Task: estimate the DFT-r2SCAN result for a Lu–Al defect pair (Lu_Hf–Al_Hf) in monoclinic HfO2 (space group P21/c) (defect charge of -2).
Answer: partial charge q from Bader analysis of one O atom 3.1 Å away from the defect center, the lower in signed value of 2 types there -1.43 e, q_Bader(O) for one atom 3.1 Å from the defect center (higher of 2 distinct values at this distance) -1.32 e, atoms-in-molecules (AIM) charge of one oxygen atom 3.3 Å from the defect's center -1.31 e, atoms-in-molecules (AIM) charge of one oxygen atom 3.5 Å from the defect's center -1.43 e, atoms-in-molecules (AIM) charge of one oxygen atom 3.8 Å from the defect's center -1.37 e and atoms-in-molecules (AIM) charge of one oxygen atom 3.9 Å from the defect's center -1.41 e

Task: estimate the r2SCAN on r2SCAN+rVV10 geometries result for an O atom (in C12H21O5Ti; bonded to C and Ti; accepting an H bond from O; one of 2 alike) of the adsorbed product of the step O-Ti(C5Me5)(OMe)2* + O3 → O-Ti(OMe)2(C5Me5O3)* (earlier: Ti(C5Me5)(OMe)3 binds at O-H and loses OMe as MeOH) on α-cristobalite SiO2(101) with 4.9 single silanols per nm² (coverage 0.61 per nm²) (remark: the product may have lower forms).
Answer: Bader effective charge of oxygen in the ground state -1.18 e, atoms-in-molecules (AIM) charge on O with the core vacancy present and its charge counted -0.72 e, Bader electrons gained by the adsorbate upon core-hole creation (overestimates the charge transfer) 0.14 and max–min spread in initial-state O 1s chemical shifts among like atoms 0.08 eV

Task: estimate the r2SCAN on r2SCAN+rVV10 geometries result for an O atom (bonded to C; 5.3 Å above the adsorbate-free surface's top heavy atom) of intact adsorbed W(CO)6 on clean m-ZrO2(-111) (θ = 0.75 nm⁻²).
Answer: Bader effective charge of oxygen in the ground state -1.14 e, atoms-in-molecules (AIM) charge on O with the core vacancy present and its charge counted -0.68 e and Bader electrons gained by the adsorbate upon core-hole creation (overestimates the charge transfer) 0.16

Q: What does r2SCAN on r2SCAN+rVV10 geometries give for an O atom (in a molecule with no bond to the surface; bonded to C; accepting an H bond from N) of intact adsorbed acetic acid on amorphous Si3N4 with 4.3 NH2 and 4.3 NH per nm² (coverage 0.86 per nm²) (remark: one small patch, and a learned potential made the glass; the surface is metastable, as it has a lower form)?
A: The Bader effective charge of oxygen in the ground state is -1.23 e, the atoms-in-molecules (AIM) charge on O with the core vacancy present and its charge counted is -0.69 e and the Bader electrons gained by the adsorbate upon core-hole creation (overestimates the charge transfer) is 0.14.

Task: estimate the DFT-r2SCAN result for a Ge–F defect pair (Ge_La–F_O) in A-type La2O3 (defect charge +2, at the O position coordinated by 6 lanthanum atoms at 2.73 Å).
Answer: q_Bader(O) averaged over 2 atoms 1.8 Å from the defect center -1.34 e, q_Bader(La) averaged over 2 atoms 2.9 Å from the defect center 2.13 e, atoms-in-molecules (AIM) charge of one oxygen atom 3.1 Å from the defect's center -1.34 e, atoms-in-molecules (AIM) charge of one oxygen atom 3.2 Å from the defect's center -1.38 e, q_Bader(La) averaged over 2 atoms 3.3 Å from the defect center 2.12 e and q_Bader(O) averaged over 2 atoms 3.4 Å from the defect center -1.37 e